Calculated properties

Compound	Space group	System	Method	Result
Nb3CoSe6	P6_322	-	r2SCAN	atomic volume 20 A^3/atom
HgYCsSe3 (010)	Cmcm	-	r2SCAN	ionisation energy 3.0 eV
Nb2Ca2O7 (010)	C2/m	-	r2SCAN	surface energy γ 0.8 J/m^2
Ta2Cu3O8	P-1	-	Meep, on r2SCAN with the gap of HSE06	WGP ER (λ = 193 nm) 17.5 dB; optical transmission through the wire-grid polarizer (WGP) at 193 nm 32 %
NbCuTe2	P2_1/m	-	r2SCAN	second-largest principal plasma energy ħω_p as a fraction of the largest 0.84; planar-surface α_s 59 %; visible light transmittance of a film 10 nm thick 31 %; −Re(ε)/Im(ε) at a wavelength of 633 nm 0.00; optical reflectance for 633 nm light 38 %; polarised reflectance contrast ΔR at 633 nm 8 points
Ag2BeSnSe4	I-4	temperature: 100, grain: 2	Boltzmann equation in r2SCAN+rVV10	κ_l,avg (100 K, phonon BTE, r2SCAN) 2.71 W m-1 K-1; smallest principal value of the lattice thermal conductivity tensor at 100 K from the Boltzmann transport equation with r²SCAN 2.28 W m-1 K-1; ratio of κ_L in the most conductive direction to that in the least conductive at 100 K (Boltzmann transport, r²SCAN) 1.28; mean relative phonon linewidth at 100 K (BTE, r2SCAN) 1.30 %; off-diagonal fraction κ_OD/κ_L at 100 K (BTE, r2SCAN) 2.00 %; r2SCAN-BTE mean phonon thermal conductivity κ_ph at 100 K with 2 nm grains 0.270 W m-1 K-1
Y2TeS2	Immm	-	r2SCAN+rVV10	G 25 GPa; Young's modulus 65 GPa
Ruddlesden–Popper Sn2Ba3O7	-	temperature: 300	HSE06	largest principal value of the lattice thermal conductivity tensor at 300 K (HSE06, phonon BTE) 5.67 W m-1 K-1; average isotopically pure lattice thermal conductivity at 300 K (BTE, HSE06) 4.77 W m-1 K-1; 4ph share of the total scattering rate of heat-carrying phonons at 300 K (HSE06 phonon BTE) 10.5 %; phonon MFP at 50% of cumulative κ_L at 300 K from the HSE06 Boltzmann transport equation 27.6 nm; phonon thermal conductivity along a at 300 K from the BTE with HSE06 force constants 5.67 W m-1 K-1; phononic thermal conductivity κ_ph parallel to the crystallographic b axis at 300 K from the BTE at the HSE06 level 5.67 W m-1 K-1